At the r2SCAN on HSE06 geometries level, a Zr dopant on a Si site paired with an Al dopant on a Si site in α-quartz SiO₂ [P3₂21, no. 154] (charge 0, spin 1/2, about C1 symmetry, nucleus: Si with 4 O at 1.60 to 1.62 Å, 4.78 Å from the atom with the most spin) (remark: HSE06, which gave the structure, may spread the hole too far) shows a Voronoi atomic spin population ρ of 0.000 electrons.
According to r2SCAN on r2SCAN+rVV10 geometries, the adsorbed product of the step Si-H* + InMe3 → Si-InMe2* + CH4 on Si₀.₅Ge₀.₅(100)-(2×1):H with one H per dimer atom (adsorption density 0.82 nm⁻²) (remark: one random arrangement of the alloy; the product may have lower forms) has an adsorbate-induced vacuum level shift relative to the adsorbate-free surface of -0.25 eV.